First-principles data

| compound | symmetry | theory | remark | net magnetic moment μ [μ_B/atom] |
|---|---|---|---|---|
| tetragonal Hf3Fe6H8 | #88 | r2SCAN | - | 0.99 |
| monoclinic RuIr2O7 | #15 | r2SCAN+rVV10 | - | 0.00 |
| hexagonal Ba3ZrO5 | #194 | r2SCAN | - | 0.00 |
| orthorhombic W2B | #70 | r2SCAN | - | 0.00 |
| orthorhombic MnTiIrO6 | #33 | r2SCAN+U | - | 0.22 |
| orthorhombic ZrMoBN | #63 | r2SCAN | - | 0.00 |
| tetragonal HfMnSn2 | #139 | r2SCAN | the magnetic order is undecided | 0.02 |
| triclinic Na3Os2Sb5 | #2 | r2SCAN | - | 0.00 |